DFT results

DFT-PBEsol run on Ag in I4/mmm (remark: doubtful: it includes the strain energy of another functional's geometry) finished: energy relative to the face-centred cubic (fcc) structure = 30.23 meV/atom